free-standing ZrO2 slab (parent phase: monoclinic P21/c, orientation: (110), cation layers: 8), with 1 × (O added as a peroxide) on each face per 39 Å² cell by HSE06 on r2SCAN+rVV10 geometries (remark: this method missed its lab check; the k-mesh can miss a band edge) -> ionisation energy (from the bulk band edge, mean of both faces) 7.25 eV
freestanding (001)-oriented tetragonal HfO2 (P42/nmc) thin film with a thickness of 6 cation layers, indexed on a 3.6 × 3.6 × 5.2 Å cell, with 2 × (O replaced by 2 F) on each face per 25 Å² cell by r2SCAN+rVV10 (remark: the same calculation in HSE06 missed its lab check; it may have no barrier to the lower form; only metastable; the k-mesh can miss a band edge) -> ionisation energy (from the bulk band edge, mean of both faces) 8.71 eV
freestanding (101)-oriented tetragonal Hf0.5Zr0.5O2 (P42/nmc) thin film with a thickness of 5 cation layers, indexed on a 3.6 × 3.6 × 5.2 Å cell, Hf and Zr in alternate planes, with 3 H2O taken up on each face per 45 Å² cell by one-shot HSE06 on r2SCAN+rVV10 orbitals and geometries (remark: this method missed its lab check; it may have no barrier to the lower form; sensitive to the arrangement of H; only metastable; the k-mesh can miss a band edge) -> ionisation energy (from the bulk band edge, face with the higher vacuum level) 7.21 eV, ionisation energy (from the bulk band edge, face with the lower vacuum level) 6.92 eV